First-principles data

Within r²SCAN, the (100) surface of Ga3AsSb2 in I-4m2 (8.5 Å film) is found to have an electron affinity of 4.1 eV. Within PET-OMAD-S (machine-learned potential), a neutral Te vacancy in InGaTe2 in R-3m (28-atom cell, from the pure elements) is found to have a formation energy of 1.6 eV. Within PET-MAD-S 1.6+D3(BJ) (machine-learned potential), a 2D sheet of ordered WSe1.5Te0.5 in P21/m (layer count 1) is found to have a formation energy of -0.4 eV/atom. Within r²SCAN, a (001) film of LiZn (about 7 Å thick, with Mg for the outermost Li) is found to have a work function of 3.5 eV. SrZn4Cu in Cmmm was studied in PBEsol, where its volume equals 17 Å³/atom. InGa5As2P4 in P1 was studied in r²SCAN (remark: doubtful: it includes the strain energy of another functional's geometry), where its energy of mixing from Ga3AsP2 and In3AsP2 in the Cmc21 structure equals 7.844 meV/atom. The neutral V_Ag defect (site 2 of 2) in Ag3Cu3Sn2 in Pmm2 (biaxially strained by -0.75% in the (100) plane (ordered-cell indices), supercell of 32 atoms) was studied in r²SCAN, where its density of states within about 0.4 eV of the Fermi level equals 0.251 states/eV per atom. A 2D sheet of MoSSe in Cm (layer count 2) was studied in r2SCAN+D3(BJ) (remark: doubtful), where its ionization energy equals 5.4 eV.